Within vdW-DF2, A15 Nb3Ir (remark: doubtful: it includes the strain energy of another functional's geometry) is found to have a ΔHf of -0.36 eV per atom. Within HSE06, TiNb3 (space group Fm-3m) (remark: doubtful: it includes the strain energy of another functional's geometry) is found to have a ΔHf of 0.08 eV per atom. Ga2AlP3 (space group P3m1, no. 156) (biaxial ε∥ = +1%, (0001) plane) was studied in GFN1-xTB (tight binding), where its volume equals 22.4 Å^3/atom. Within r2SCAN, CaRhN (space group P4/mmm, no. 123) is found to have a volume of 16.1 Å^3/atom. Within PBEsol, Ti2Co3Al (space group Cmmm, no. 65) is found to have an average DOS within approximately ±0.2 eV of the Fermi level of 0.693 states/eV per atom, a spin polarization around the Fermi energy of 27.57 %, a shear modulus (VRH average) of 87.21 GPa, an isotropic Young's modulus in the Voigt–Reuss–Hill (VRH) scheme of 225.9 GPa, a largest atomic spin magnetic moment of 0.689 Bohr magnetons and a Hill-averaged Poisson ratio of 0.295. Within r2SCAN, CaCu4Sn (space group F-43m) is found to have a ΔHf of -0.21 eV per atom. V3CN2 (space group Ima2, no. 46) was studied in PBEsol, where its elastic-constant Debye temperature TD equals 834.6 K. IrNiSi4 (space group R-3m, no. 166) was studied in PET-OMat-S (machine-learned potential), where its bulk modulus B equals 157 GPa. GaAsSSe3 (space group P1, no. 1) was studied in TM, where its ΔHf equals -0.25 eV per atom. Within GAM, VRh (space group Cmmm) is found to have a min. optical phonon freq. at Γ (imag. as negative) of 141.3 cm^-1. NaIn3P2Te2 (space group P-4m2, no. 115) was studied in v2-sregTM, where its electron effective mass m* equals 0.11 m0. rock-salt InAs (space group Fm-3m, no. 225) was studied in PBEsol, where its electronic mean free path ℓ at 300 K equals 4.183 nm.